First-principles data

| compound | symmetry | case | theory | computed largest gap near EF [eV] | computed energy separation between the highest filled and lowest empty states [eV] |
|---|---|---|---|---|---|
| CsAg₃Se₂ | C2/m, #12 | Zn substituting for Ag (next to 6 Ag and 3 Se), substitution level 1/18 | r²SCAN | 0.497 | 0.000 |